| compound | symmetry | case | method | remark | result | measured |
|---|---|---|---|---|---|---|
| AlGa5P4As2 | P3m1, No. 156 | +0.8% uniaxial strain along [11-20] | PBE | - | harmonic mean of the directional hole effective masses 0.169 m0; E_strained − E_unstrained 0.446 meV/atom; uniaxial tensile stress (negative in compression) 0.875 GPa | - |
| Li2As3 | C2/m, No. 12 | - | PBE | - | computed minimum direct energy gap 0.557 eV | - |
| L10 GaTi | - | - | PBE | - | computed bandgap energy 0.0 eV | - |
| ordered WNbGe0.5Si3.5 | Pm, No. 6 | - | r²SCAN | - | D(E) averaged from about 0.4 eV below to about 0.4 eV above EF 0.248 states/eV per atom | - |
| WNb3ZrC5 | R3m, No. 160 | - | PET-MAD-S 1.6 (machine-learned potential) | - | lowest zone-centre optic mode frequency (negative when imaginary) 75.15 cm-1 | - |
| GaAl2BN4 | P3m1 | - | vdW-DF2 | - | computed bandgap energy 3.9 eV | - |
| ordered Cd0.5Hg0.5Se0.5Te0.5 | R3m, No. 160 | - | r²SCAN | without LO-TO splitting | highest Γ-point phonon frequency 158 cm-1 | - |
| Mg6SeTe5 | Cmmm, No. 65 | +1.6% biaxial strain in the (001) plane | PBEsol | - | lowest zone-centre optic mode frequency (negative when imaginary) -65.10 cm-1 | - |
| Ge | - | - | LDA | - | Poisson's ratio from the Hill-averaged bulk and shear moduli 0.215; empirical-model Hv 7.631 GPa; aggregate compressional wave velocity VP 5.067 km s⁻¹; transverse wave speed cT in a polycrystalline solid 3.053 km s⁻¹; θD from the mean sound velocity 357.4 K | Poisson's ratio = 0.28, microindentation hardness = 7.644 GPa, longitudinal speed of sound = 5400 m/s, or 5.4 km/s, transverse speed of sound = 3.207 km/s (cubic, 0 K), Debye temperature = 374 K |
| NbKO3 | Pm-3m, No. 221 | -2% biaxial strain in the (001) plane | HSE06@PBE | - | computed bandgap energy 3.5 eV | - |
| AlN | F-43m | - | PBE+D3(BJ) | - | relative permittivity εr (electronic contribution, averaged over directions) 4.593; static refractive index n(0) averaged over directions 2.143; birefringence (ne − no) 0.000 | electronic permittivity = 4.2 (zinc blende); AlN (wurtzite, P63mc): refractive index = 2.15 (300 K, infrared) |
| WZrS3Se | P3m1 | +1.2% biaxial strain in the (0001) plane | PBE+D3(BJ) | doubtful | D(E) averaged from about 0.2 eV below to about 0.2 eV above EF 0.238 states/eV per atom | - |